First-principles data

Formula  Symmetry  Method  Formation energy [eV per atom]
Al₆Ga₂P₇Sb  Cm  PBE+D3(BJ)  -0.45